* monoclinic Al₆In₂N₄Sb₃As [#8]: MS-PBEl calculated E_g 0.00 eV
* In7GaSe4S4 [P3m1], +3% biaxial strain in the (0001) plane: HSE06+D3(BJ) calculated E_g 0.88 eV
* orthorhombic TiTaHfCo₆Si₆ [#42], at a pressure of 15 GPa: HSE06 calculated E_g 0.00 eV
* monoclinic Ga₂Li₂S₃Te [#5]: LDA calculated E_g 2.51 eV